Computed values

Task: estimate the PBEsol result for CoBC (P-6m2).
Answer: magnetization M 0.54 μB per atom

Task: estimate the r2SCAN result for NaCdFeF6 (P321).
Answer: magnetization M 0.56 μB per atom

Task: estimate the PBEsol result for MnFeNi2 (Pmmm) (+1.12% [001]/[010] shear strain).
Answer: magnetization M 0.00 μB per atom

Task: estimate the PBE result for MnAl (Pm-3m).
Answer: magnetization M 0.92 μB per atom

Task: estimate the PBE result for TiIrO3 (R3c).
Answer: magnetization M 0.20 μB per atom

Q: What does AM05 give for Fe2OS (P-6m2) (under 10 GPa)?
A: The magnetization M is 0.69 μB per atom.

Q: What does vdW-DF-cx give for Sr2CoMoO6 (Fm-3m) (under 2 GPa)?
A: The magnetization M is 0.10 μB per atom.

Task: estimate the LDA result for Mn3WP2As2 (Pm) (+3.6% (001) biaxial strain).
Answer: magnetization M 0.69 μB per atom